Compound	Case	Theory	Remark	Gibbs free energy of the reactant complex relative to the separated reactants at 25 °C [kJ mol⁻¹]	Activation free energy from the separated reactants to the first transition state (Nb–O bond formation) at 25 °C [kJ mol⁻¹]	ΔG(INT1) at 25 °C relative to separated reactants (scissile bond intact, incoming non-water ligand coordinated to the metal) [kJ mol⁻¹]	Gibbs free energy change from the isolated reactants to the second transition state (hydrogen transfer) at 25 °C [kJ mol⁻¹]	Relative Gibbs energy ΔG of INT2 (bond uncleaved, incoming non-water group bound to the metal, 25 °C, separated reactants as zero) [kJ mol⁻¹]	Gibbs free energy of TS3 (Nb-N bond cleavage) relative to the separated reactants at 25 °C [kJ mol⁻¹]
splitting of the Nb–N bond of NbO(OH)2-NHNbO(OH)2 (a molecular model of the oxidised surface of niobium nitride) on reaction with H3PO4 in water	pathway with the entering group first bound to the metal, at 1 M etchant with 3 more explicit waters	LC-ωPBE-D3(BJ)/SMD//B3LYP-D4	this method missed its lab check; includes the metal's uptake of water; the metal may hold too few waters; forms with a further bridge, which can be much lower, were left out	-84.6	-68.0	-78.4	-66.9	-118.9	-82.9